LaPt2ZnSi(100) surface (P4/nmm, tetragonal), d_slab = 6.3 Å by r2SCAN => DOS within ~0.2 eV of EF 0.458 states/eV per atom
Pt2NiCu9(0001) surface (P-3m1, trigonal), d_slab = 12.5 Å by r2SCAN => DOS within ~0.2 eV of EF 0.417 states/eV per atom
Pt2Pd3Zn2, film with its surfaces parallel to the (100) planes, thickness: approx. 13 Å, indexing: ordered cell, substitution: Au for outermost Pd by vdW-DF-cx => DOS within ~0.2 eV of EF 0.511 states/eV per atom
Ag8Sb(100) surface (I4/mmm, tetragonal), d_slab = 17.4 Å by HSE06 => DOS within ~0.2 eV of EF 0.273 states/eV per atom